First-principles data

When a neutral vacancy on the gallium sublattice in Ca2 Ga2 Sr1 (P4/mbm, tetragonal) (30-atom cell, from the pure elements) is calculated with DFT-r2SCAN, the formation energy is 1.18 eV. We ran DFT-HSE06 on Ga1 Ti1 (I4₁/amd, tetragonal) and found that its density of states within about 0.2 eV of the Fermi level is 0.506 states/eV per atom. When Sc3Cu2Ga9 (Immm) is calculated with TM (remark: doubtful: it includes the strain energy of another functional's geometry), the formation energy is -0.48 eV/atom. When a neutral vacancy on the aluminum sublattice (5-fold site) in Al6 Ba1 Pt1 (P4/mmm, tetragonal) (32-atom cell) is calculated with mTASK, the density of states within about 0.4 eV of the Fermi level is 0.284 states/eV per atom. We ran DFT-r2SCAN on Ti substituting for Hf (site 2 of 2) in SrHf3As4 (P63/mmc) (1 in 18) and found that its density of states within about 0.4 eV of the Fermi level is 0.345 states/eV per atom. We ran r2SCAN+D3(BJ) on ZrTaS2Te2 (P3m1) and found that its lattice constant a is 3.662 Å and its lattice constant c is 12.77 Å. When Al10 As10 Ga1 In1 Sb2 (Fmm2, orthorhombic) is calculated with DFT-PBEsol, the electron effective mass is 0.20 m_e. We ran HSE03 on pseudobrookite-type Sc₂TiO₅(001) (15.0 Å film) and found that its ionization potential is 8.15 eV. We ran DFT-HSE06 on a slab model of the (100) surface of O1 Pd1 Sc3 (about 9 Å thick (on the ordered crystal's own axes), with Lu for the outermost Sc) and found that its work function is 2.74 eV. When Br2 Cl2 Hf1 I2 Zr1 (C2, monoclinic) is calculated with TM (remark: doubtful: it includes the strain energy of another functional's geometry), the energy of mixing from HfZrI4Cl2 and HfZrBr4Cl2 in the C2 structure is 1.731 meV/atom. We ran BEEF-vdW on carbon at the phosphorus position in P1 Rh4 Si1 (R-3m, rhombohedral) (1 in 4) and found that its substitution energy is 4.02 eV. We ran DFT-HSE06 on the (100) surface of Y2Al3Si2 (C2/m) (14.9 Å film) and found that its work function is 3.66 eV. When Ag1 Au3 Hg2 O8 (P-1, triclinic) is calculated with MACE-MPA-0 (machine-learned potential), the volume is 13.9 Å³/atom. We ran DFT-PBEsol on Ag1 Al8 (I4/mmm, tetragonal) and found that its volume is 16.2 Å³/atom. We ran DFT-r2SCAN on aluminum at the lead position in La2 Pb1 Pd2 (P4/mbm, tetragonal) (1 in 6) and found that its density of states within about 0.4 eV of the Fermi level is 0.560 states/eV per atom. When a neutral vacancy on the copper sublattice in Cu2 Fe1 O9 Sr3 (P-3, trigonal) (45-atom cell) is calculated with DFT-r2SCAN, the density of states within about 0.4 eV of the Fermi level is 0.434 states/eV per atom, the spin polarisation near the Fermi level is -48.38 %, the net spin moment of the cell is 13.38 μB and the largest spin moment on one atom is 2.358 μB. When the (001) surface of NiAu (P4/nmm) (6.9 Å film) is calculated with DFT (LDA), the surface energy is 1.33 J/m2. When Ca2 Cu2 Sn1(010) (C2/c, monoclinic) (8.4 Å film) is calculated with DFT (LDA) (remark: doubtful: it includes the strain energy of another functional's geometry), the surface energy is 0.94 J/m2. When rock-salt DyS(110) (3.9 Å film) is calculated with r2SCAN+SOC (remark: not the ground state; doubtful), the work function is 2.35 eV. When Ga6 La1(101) (P4/nbm, tetragonal) (9.4 Å film) is calculated with DFT-r2SCAN, the work function is 4.27 eV. When a neutral vacancy on the strontium sublattice (9-fold site) in In1 O1 Sr3 (Pmma, orthorhombic) (30-atom cell, from the pure elements) is calculated with DFT-HSE06 (remark: doubtful: it includes the strain energy of another functional's geometry), the formation energy is 2.17 eV. When In3 N2 P1(100) (Imm2, orthorhombic) (3.7 Å film) is calculated with DFT-r2SCAN, the ionization potential is 5.52 eV. When Cs1 P1 S1 Se2(110) (Immm, orthorhombic) (17.0 Å film) is calculated with SevenNet-0 (machine-learned potential), the surface energy is 0.03 J/m2. We ran DFT-PBEsol on Ge1 Mg1 Ta1 (P4/nmm, tetragonal) and found that its formation energy is -0.27 eV/atom. When As1 Cd4 I1 Se2(100) (I-42m, tetragonal) (15.6 Å film) is calculated with DFT-r2SCAN, the ionization potential is 5.21 eV. When a neutral vacancy on the sulfur sublattice (site 2 of 6) in S3 Sn2 Te1 (P1, triclinic) (24-atom cell) is calculated with r2SCAN+D3(BJ), the density of states within about 0.4 eV of the Fermi level is 0.147 states/eV per atom. We ran DFT (LDA) on Ni2 Pd5(100) (I4/mmm, tetragonal) (4.0 Å film) (remark: doubtful: it includes the strain energy of another functional's geometry) and found that its surface energy is 2.47 J/m2. When Al2 Ge1 Te1 (I-42d, tetragonal) is calculated with MS-PBEl (remark: doubtful: it includes the strain energy of another functional's geometry), the formation energy is -0.23 eV/atom. When molybdenum at the copper position in rhombohedral LaCuO₃ (1 in 8) is calculated with DFT-r2SCAN (remark: doubtful), the substitution energy is -5.98 eV. We ran DFT (LDA) on Al1 As2 Ga4 P3 (R3m, rhombohedral) and found that its calculated band gap is 1.07 eV. We ran DFT-r2SCAN on lead at the bismuth position in Bi1 Cs1 O2 (C2/c, monoclinic) (1 in 8) and found that its net spin moment of the cell is 1 μB and its largest spin moment on one atom is 0.181 μB. When a neutral vacancy on the nitrogen sublattice (site 3 of 3) in Al2 Ga2 N3 P1 (R3m, rhombohedral) (32-atom cell, from the pure elements) is calculated with DFT-r2SCAN, the formation energy is 4.23 eV.